Calculated properties

formula & theory & remark & Bader charge on Ni (q = +1) [e] & minimum Ni–S distance for defect charge 0 [Å] & Bader charge on Ni (q = 0) [e] & total magnetic moment (spin only) in charge state -1 [Bohr magnetons] & minimum Ni–S distance for defect charge -1 [Å] & Bader charge on Ni (q = -1) [e] \\
\hline
Ni_S point defect in suspended monolayer 1T-SnS$_{2}$ & HSE06 & the same atoms are lower as another defect; such sites, shapes and spins missed their lab check & 0.40 & 2.35 & 0.24 & 1 & 2.33 & 0.32 \\